When tetragonal MnSrSb2 (#119) (at 8 gigapascals) is calculated with MACE-MPA-0 (machine-learned potential), the V/N is 24 A^3/atom.
When rhombohedral W3Ti5C4 (#160) (-0.5% equibiaxial strain in (0001)) is calculated with DFT (PBEsol), the V/N is 12 A^3/atom.
When monoclinic Sc6C5N (#12) is calculated with PET-OMat-S (machine-learned potential), the V/N is 13 A^3/atom.
We ran rev-vdW-DF2 on hexagonal MoTaS4 (#187) (+0.75% equibiaxial strain in (0001)) and found that its V/N is 19 A^3/atom.